DFT results

Task: estimate the r²SCANh result for GaO₆TaTi (space group P4₂nm).
Answer: formation energy per atom -2.90 eV per atom

Task: estimate the Boltzmann equation in r²SCAN, with O's mass set to 30 result for Sc3GaO6 (space group R-3) (temperature: 300, mass of: O, mass: 30.0).
Answer: off-diagonal share of the phonon thermal conductivity at 300 K from r2SCAN Boltzmann transport with one atomic species assigned a different mass 7.85 %, four-phonon scattering fraction for heat-carrying modes at 300 K from the Boltzmann transport equation with r2SCAN and an altered atomic mass for one element 3.1 %, mean free path Λ_50 at which the normalized cumulative κ_lat reaches 0.5 (r²SCAN BTE, one element's mass modified, T = 300 K) 43.4 nm, a-axis lattice thermal conductivity κ_lat at 300 K with mass substitution on one element (r2SCAN, phonon BTE) 11.24 W m⁻¹ K⁻¹, b-axis lattice thermal conductivity at 300 K (BTE, r2SCAN) with the atomic mass of one element changed 11.24 W m⁻¹ K⁻¹ and phonon thermal conductivity in the c direction at 300 K from the BTE with r2SCAN force constants and one element assigned a different mass 10.48 W m⁻¹ K⁻¹

Q: What does r²SCAN+rVV10 give for PSe₂ (space group P2₁)?
A: The bulk modulus B_0 is 15 GPa.

Task: estimate the DFT-r2SCAN result for AgInTe₄Zn₂ (space group I4̄2m).
Answer: r2SCAN electron-phonon coupling constant λ at a doping of 0.1 holes per atom 0.30, logarithmic average phonon frequency ω_log at 0.1 holes per atom in r2SCAN 6.6 meV, superconducting critical temperature T_c at a hole doping of 0.1 per atom (anisotropic theory, r2SCAN) 0.0 K and superconducting T_c at 0.1 holes/atom (r2SCAN) 0.0 K

Q: What does DFT-r2SCAN give for Ca₄N₄Si (space group P2₁/c)?
A: The magnetic moment per atom is 0.00 Bohr magnetons per atom.

Task: estimate the G₀W₀@r²SCAN (with r²SCAN's spin-orbit coupling added) result for CdMg₃S₄ (space group Pmn2₁).
Answer: calculated spin-orbit-corrected G0W0 minimum direct gap 4.65 eV and calculated energy difference between the lowest direct and fundamental quasiparticle gaps (G₀W₀ including spin–orbit coupling) 0.00 eV

Task: estimate the DFT-PBEsol result for AlHf₃O (space group Cmcm).
Answer: magnetic moment per atom 0.00 Bohr magnetons per atom

Task: estimate the MPB, on r²SCAN with the gap of HSE06 result for Ag₂WO₄ (disilver tungstate) (space group Pnnm).
Answer: short-wavelength limit of anomalous group-velocity dispersion in a waveguide 698 nm

Task: estimate the TASK result for F₇Rb₂Te (space group C2/c).
Answer: calculated offset of the lowest direct gap above the band gap from the TASK meta-GGA 0.06 eV

Q: What does G₀W₀@r²SCAN (with r²SCAN's spin-orbit coupling added) give for luzonite-type AlAs₄Ga₃?
A: The calculated spin-orbit-corrected G0W0 minimum direct gap is 1.72 eV and the calculated energy difference between the lowest direct and fundamental quasiparticle gaps (G₀W₀ including spin–orbit coupling) is 0.00 eV.

Task: estimate the r²SCAN+rVV10, from the optical spectrum result for IrGa2 (space group Fddd).
Answer: intraband plasma frequency 4.91 eV

Task: estimate the DFT-r2SCAN result for Mg₄Pd₁₅Zr (space group P4/mmm).
Answer: density 9.64 g/cm³, energy above the convex hull of competing phases 9 meV/atom, cohesive energy per atom 4.25 eV per atom and density of states at the Fermi level 0.79 per eV per atom

Q: What does DFT-r2SCAN give for the (001) facet of BaIn₂P₂ (space group P2₁/m)?
A: The surface energy γ is 0.43 J m⁻².

Q: What does strained cells' levels (r²SCAN, without spin-orbit coupling) give for Br₄Cu₂Mg (space group I4̄2m)?
A: The electron deformation potential is 2.3 eV.

Task: estimate the DFT-r2SCAN result for Cu₂PtSc₃ (space group P3̄m1).
Answer: density 7.36 g/cm³, energy above the convex hull of competing phases 0 meV/atom, cohesive energy per atom 4.91 eV per atom and density of states at the Fermi level 0.61 per eV per atom

Task: estimate the DFT-r2SCAN result for the (0001) facet of hcp elemental ruthenium (space group P6₃/mmc).
Answer: surface energy γ 2.84 J m⁻²

Task: estimate the DFT-r2SCAN result for MnPtAl (space group P63/mmc).
Answer: max. atomic moment 3.96 Bohr magnetons, saturation magnetisation μ_0M_s 1.05 T, magnitude of the spin polarization at the Fermi level 1 % and energetic preference for ferromagnetism over the lowest-lying alternative ordering 5 meV per magnetic atom

Q: What does DFT-r2SCAN give for Cd₄S₃Te (space group R3m)?
A: The bulk modulus B_0 is 53 GPa.

Q: What does DFT-r2SCAN give for Cl₄ITl (space group I4/mcm)?
A: The bulk modulus B_0 is 16 GPa.

Task: estimate the DFT-r2SCAN result for Ge₃La₂LiNi₄ (space group P4mm).
Answer: formation energy per atom -0.51 eV per atom

Q: What does DFT-r2SCAN give for the (100) facet of Hf₄N₄W (space group I4/m)?
A: The workfunction is 2.73 eV.

Task: estimate the Boltzmann equation in r²SCAN+rVV10 result for Y2Te3 (space group Fddd).
Answer: off-diagonal fraction κ_OD/κ_L at 300 K (BTE, r2SCAN) 6.12 %, ratio of κ_L in the most conductive direction to that in the least conductive at 300 K (Boltzmann transport, r²SCAN) 1.13, lowest principal lattice thermal conductivity at 300 K from the phonon Boltzmann equation with r2SCAN force constants 2.76 W m⁻¹ K⁻¹, mean relative spectral width of the phonon modes at 300 K from Boltzmann transport theory at the r²SCAN level 0.98 % and directionally averaged lattice thermal conductivity κ_L at 300 K from the r2SCAN phonon BTE 2.90 W m⁻¹ K⁻¹

Q: What does G₀W₀@r²SCAN (with r²SCAN's spin-orbit coupling added) give for MgTe₃Zn₂ (space group Cc)?
A: The calculated spin-orbit-corrected G0W0 minimum direct gap is 2.74 eV and the calculated energy difference between the lowest direct and fundamental quasiparticle gaps (G₀W₀ including spin–orbit coupling) is 0.00 eV.

Task: estimate the Boltzmann equation in r²SCAN+U, with Ba's mass set to 87.6 result for BaCu₂O₃ (space group Cmmm) (temperature: 300, mass of: Ba, mass: 87.6) (remark: without scattering by spins).
Answer: κ_l,avg (300 K, BTE, r2SCAN+U, mass of one element modified) 7.22 W m⁻¹ K⁻¹, κ_L along the highest-κ_L direction with one element's mass modified (BTE, r²SCAN+U, 300 K) 10.10 W m⁻¹ K⁻¹, minimum over directions of the lattice thermal conductivity κ_l at 300 K from r2SCAN+U Boltzmann transport with mass substitution on one element 3.76 W m⁻¹ K⁻¹, r²SCAN+U Boltzmann-transport phonon thermal conductivity anisotropy factor (maximum/minimum) at 300 K with one element's atomic mass altered 2.68, average isotopically pure lattice thermal conductivity at 300 K (BTE, r2SCAN+U, atomic mass of one element modified) 7.26 W m⁻¹ K⁻¹ and κ_lat(300 K) along the a axis from the BTE with r2SCAN+U force constants and mass substitution on one element 10.10 W m⁻¹ K⁻¹

Task: estimate the r²SCAN+rVV10 result for pyroxene-type BiGaO₃.
Answer: formation energy per atom -1.74 eV per atom

Q: What does r²SCAN+rVV10 give for Sc2SiSe (space group I41/amd)?
A: The shear elastic modulus is 55 GPa and the Young's modulus of elasticity is 135 GPa.

Q: What does DFT-r2SCAN give for PtSi₂Zr₂ (space group C2/m)?
A: The mean interband contribution to Im ε between 800 and 2500 nm is 30.7, the volume-normalized absorption cross-section of a small spherical particle in water, averaged over λ = 700–1350 nm is 4.9 μm² per μm³ and the volume-normalized absorption cross-section of a small spherical particle in water, averaged over λ = 400–700 nm is 13.4 μm² per μm³.

Q: What does r²SCAN+U give for beta-CuNa₂O₇P₂?
A: The density is 3.09 g/cm³ and the energy above the convex hull of competing phases is -13 meV/atom.

Q: What does Meep, on r²SCAN give for Sc3Mo4 (space group I4/mmm)?
A: The wire-grid PER at 365 nm is 37.7 dB and the TM transmittance of the wire-grid polarizer at 365 nm is 65 %.

Q: What does r²SCAN+rVV10 give for BaBi₂O₆ (space group P3̄1m)?
A: The magnetic moment per atom is 0.00 Bohr magnetons per atom.

Task: estimate the DFT-r2SCAN result for Cu₂SSe₂Si (space group Cmc2₁).
Answer: density 4.90 g/cm³, energy above the convex hull of competing phases 32 meV/atom and cohesive energy per atom 3.81 eV per atom

Q: What does Boltzmann equation in r²SCAN, with Mg's mass set to 207 give for MgZr2O5 (space group Cmcm) (temperature: 300, mass of: Mg, mass: 207.0)?
A: The off-diagonal share of the phonon thermal conductivity at 300 K from r2SCAN Boltzmann transport with one atomic species assigned a different mass is 6.93 %, the four-phonon scattering fraction for heat-carrying modes at 300 K from the Boltzmann transport equation with r2SCAN and an altered atomic mass for one element is 8.7 %, the mean free path Λ_50 at which the normalized cumulative κ_lat reaches 0.5 (r²SCAN BTE, one element's mass modified, T = 300 K) is 65.3 nm, the a-axis lattice thermal conductivity κ_lat at 300 K with mass substitution on one element (r2SCAN, phonon BTE) is 6.98 W m⁻¹ K⁻¹, the b-axis lattice thermal conductivity at 300 K (BTE, r2SCAN) with the atomic mass of one element changed is 5.34 W m⁻¹ K⁻¹ and the phonon thermal conductivity in the c direction at 300 K from the BTE with r2SCAN force constants and one element assigned a different mass is 5.45 W m⁻¹ K⁻¹.